compound, space group, theory, remark, formation energy referenced to the P4mm phases of TiNbMnRu and TiTaMnRu [meV/atom]
Mn3 Nb1 Ru3 Ta2 Ti3, "Cmm2, orthorhombic", AM05, doubtful: it includes the strain energy of another functional's geometry, 0.547